DFT results

Sr₂Fe₂MnCoSi₄ (C222) by r2SCAN (remark: doubtful: the cell isn't fully relaxed) → V/N 18 Å³ per atom
YPt₂Zn (I4/mmm) by PET-OMAD-S (machine-learned potential) → enthalpy of formation -0.9 eV/atom
ZrTa3Ge2 (I4mm) by PBEsol → enthalpy of formation -0.5 eV/atom
MnNiPdO6 (P312) by HISS → net spin moment 0.3 μB/atom
MgPbCdZnTe4 (P2/m) by B3PW91 → calculated band-gap energy 0.8 eV
CsKLuInCl₆ (R3) by r2SCAN → V/N 33 Å³ per atom
Pt₂PdSi (Fmmm) by r2SCAN → electronic DOS in a window of about ±0.2 eV centered on the Fermi energy 0.227 states/eV per atom
TiPtSi (P6₃mc) by AM05 → V/N 15 Å³ per atom
PdAg₄Sn (C2/m) by r2SCAN+rVV10 → calculated band-gap energy 0.0 eV
Hf2Ag (I4/mmm) by HSE06 → calculated band-gap energy 0.0 eV
SnSi₂C₃ (Imm2) by PET-OMAD-S (machine-learned potential) → alloy formation enthalpy from the F-43m parent compounds SiC and SnC 56.55 meV atom⁻¹
TiNbAu (P4/nmm) by PBEsol → wavenumber of the lowest-lying optical phonon at the Brillouin zone centre (negative if imaginary) 83.54 cm^-1, phonon contribution to the basal-plane electrical resistivity at 300 K 21.29 μΩ-cm, phonon-limited resistivity along the c axis at 300 K 42.42 μΩ-cm, dimensionless electron–phonon coupling λ_el-ph 0.557, electron mean free path (EMFP) at 300 K 3.963 nm
MgYCu₂Si₂ (P-3m1) by PBEsol → enthalpy of formation -0.5 eV/atom
LaIrGe2Sn (I4mm) by HSE06 → electronic DOS in a window of about ±0.2 eV centered on the Fermi energy 0.279 states/eV per atom, Hill shear modulus 46.53 GPa, Hill Young's modulus E_H 122.0 GPa, single-crystal elastic constant C11 190.4 GPa, single-crystal elastic constant C12 65.49 GPa, single-crystal elastic constant C13 70.57 GPa
La3RuZn2 (P4/mmm) by rev-vdW-DF2 (remark: without LO-TO splitting) → highest-frequency Γ mode without LO–TO splitting 130 cm^-1
CuNiSi₄ (R-3m) by HISS → wavenumber of the lowest-lying optical phonon at the Brillouin zone centre (negative if imaginary) 85.34 cm^-1